Task: estimate the r2SCAN+rVV10 result for non-crystalline Si0.75Y0.25O0.94N0.62 (remark: a learned potential made the glass; this method failed its lab check; its conductivities tend to be low).
Answer: Allen-Feldman thermal conductivity (600 K) 1.04 W/(m K)

Task: estimate the r2SCAN with HSE06's shift result for non-crystalline Al0.58Si0.42O0.91N0.53 (remark: a learned potential made the glass).
Answer: calculated Tauc gap 5.181 eV and refractive index at 633 nm 1.789

Q: What does r2SCAN give for a-Fe60Ti19Si7B14 (at.%) (remark: a learned potential made the glass)?
A: The harmonic heat capacity (500 K) is 0.513 J/(g K) and the harmonic heat capacity (600 K) is 0.521 J/(g K).

Q: What does r2SCAN+rVV10 give for non-crystalline SnO2-In2O3-ZnO (molar ratio 57.1:14.3:28.6) (remark: a learned potential made the glass; this method failed its lab check; its conductivities tend to be low)?
A: The Allen-Feldman thermal conductivity (600 K) is 0.893 W/(m K).